hexagonal GaGe in P6_3/mmc, hexagonal, constrained to the SnGe lattice by AM05 (remark: doubtful: it relaxed to a cell whose proportions differ from the given one's by over 8%) → D(E) averaged from about 0.2 eV below to about 0.2 eV above EF 0.625 states/eV per atom, Fermi velocity averaged over the Fermi surface 8.196 10⁵ m/s
BaCaTi2O6 in P4/mmm, on the lattice of BaSrTi2O6 by TASK (remark: doubtful) → hole effective mass mh* harmonically averaged over directions 1.076 m₀
monoclinic GeNi2Si in P2_1/m, monoclinic, under biaxial strain of +2% in the (001) plane by r2SCAN meta-GGA → D(E) averaged from about 0.4 eV below to about 0.4 eV above EF 0.259 states/eV per atom
tetragonal AgCuNi4Sn2 in P4/mmm, tetragonal, +1% axial strain along [100] at fixed cross-section by DFT (PBEsol) → average distance from each atom to its closest neighbor 2.574 Å, minimum distance from Ag to its nearest neighbors 2.653 Å, longest Ag bond length in the first coordination shell 3.151 Å
cubic AgAuCa2 in Fm-3m, cubic by DFT-LDA → lowest zone-centre optic mode frequency (negative when imaginary) 57.82 cm-1
monoclinic Ge3N8Si3 in C2, monoclinic, under biaxial strain of +1.2% in the (010) plane by HSE06@PBE → calculated VBM–CBM gap 4.1 eV
monoclinic BiCK2O7P in P2_1/m, monoclinic, [100] axis strained uniaxially by +3% by PET-MAD-S 1.6 (machine-learned potential) → E_strain 1.656 meV/atom, σ (uniaxial, tension positive) 1.090 GPa
trigonal Al2N3Sc in P3m1, trigonal, [1-100] axis strained uniaxially by +1.5% by DFT (PBEsol) → lowest zone-centre optic mode frequency (negative when imaginary) 81.66 cm-1, average ε∞ 5.541, long-wavelength refractive index n∞ averaged over polarisation directions 2.354